Calculated properties

compound & symmetry & functional & result \\
\hline
TaInS$_{2}$ & #194 & DFT-PBE & electronic density of states near the Fermi level (within about 0.2 eV) 0.405 states/eV per atom \\
Ga$_{5}$P$_{4}$As & #160 & PET-MAD-S 1.6 (machine-learned potential) & enthalpy of formation -0.50 eV per atom \\